Cd2TeS (I-42d) by HSE06 → calculated smallest direct gap 1.64 eV, calculated band-gap energy (incl. SOC) 1.50 eV, calculated smallest same-k valence-to-conduction gap with SOC 1.50 eV
RbSnVCl6 (P312) by HSE06 → calculated smallest direct gap 1.82 eV, calculated band-gap energy (incl. SOC) 1.79 eV
CsCdFe2Cl8 (P-1) by r²SCAN+U+rVV10 → calculated smallest direct gap 0.76 eV
RbPrHgSe3 (Cmcm) by HSE06 (remark: 4f levels left out) → calculated smallest direct gap 2.14 eV, calculated band-gap energy (incl. SOC) 2.02 eV, calculated smallest same-k valence-to-conduction gap with SOC 2.02 eV
MnAlF5 (Cmcm) by HSE06 → calculated smallest direct gap 6.08 eV
AcZnSbO5 (C2/c) by HSE06 → calculated smallest direct gap 4.02 eV, calculated band-gap energy (incl. SOC) 4.00 eV, calculated smallest same-k valence-to-conduction gap with SOC 4.00 eV
Na3Ag3CdBr8 (R-3m) by HSE06 → calculated smallest direct gap 3.62 eV, calculated band-gap energy (incl. SOC) 3.49 eV
Bi2V3(PO4)6 (P1) by HSE06 → calculated smallest direct gap 1.98 eV, calculated band-gap energy (incl. SOC) 1.97 eV
NiMnF6 (R-3) by HSE06 → calculated smallest direct gap 4.30 eV
ordered Rb0.6Li0.4F (I4/mmm) by HSE06 → calculated smallest direct gap 8.33 eV, calculated band-gap energy (incl. SOC) 8.22 eV
HgAsP (P3m1) by HSE06 → calculated smallest direct gap 1.20 eV, calculated band-gap energy (incl. SOC) 0.62 eV, calculated smallest same-k valence-to-conduction gap with SOC 1.15 eV
monostrontium ruthenate (C2/m) by r2SCAN → calculated smallest direct gap 0.92 eV
Ba2CuUO6 (I4/mmm) by HSE06 → calculated smallest direct gap 3.16 eV, calculated band-gap energy (incl. SOC) 3.03 eV
Hg2AsCl (Pmma) by HSE06 → calculated smallest direct gap 1.01 eV, calculated band-gap energy (incl. SOC) 1.09 eV, calculated smallest same-k valence-to-conduction gap with SOC 1.09 eV
CaAgW2O8 (P-1) by r2SCAN → calculated smallest direct gap 0.69 eV, calculated band-gap energy (incl. SOC) 0.41 eV
PbPu(AsO4)2 (C2/m) by HSE06 → calculated smallest direct gap 3.25 eV
AgGa2VO6 (C2/c) by HSE06 → calculated smallest direct gap 3.74 eV, calculated band-gap energy (incl. SOC) 3.71 eV
MgCd2ZnTe4 (I-4) by GW (G0W0 from r²SCAN) → calculated smallest direct gap 2.51 eV, quasiparticle renormalization factor Z at the VBM 0.78, Z(CBM) 0.80, calculated band-gap energy (incl. SOC) 2.25 eV, calculated smallest same-k valence-to-conduction gap with SOC 2.25 eV
Cs3RbTc2O8 (C2/m) by HSE06 → calculated smallest direct gap 1.57 eV
C4H4O2N2 (P2_1/c) by HSE06 → calculated smallest direct gap 2.87 eV, calculated band-gap energy (incl. SOC) 2.82 eV
C6H6ClN3 (P2_1/c) by r²SCAN+rVV10 → calculated smallest direct gap 3.08 eV
LiY2NbO6 (P2_1/c) by r2SCAN → calculated smallest direct gap 4.22 eV
KSF5 (Cc) by HSE06 → calculated smallest direct gap 7.32 eV, calculated band-gap energy (incl. SOC) 7.24 eV
C10H12O8 (P-1) by HSE06 → calculated smallest direct gap 4.55 eV, calculated band-gap energy (incl. SOC) 4.55 eV